r²SCAN run on CsRbPdBr5Cl [Imm2] finished: mean distance from Br to its nearest neighbour = 2.490 Å
PBE+D3(BJ) run on Nb2Br3Cl5 [P1] finished: mean distance from Br to its nearest neighbour = 2.464 Å
PBE+D3(BJ) run on HfZrBr7Cl [P1] finished: mean distance from Br to its nearest neighbour = 2.549 Å
PBE+D3(BJ) run on triclinic ordered ZrBr1.5Cl2.5 [P1] finished: mean distance from Br to its nearest neighbour = 2.535 Å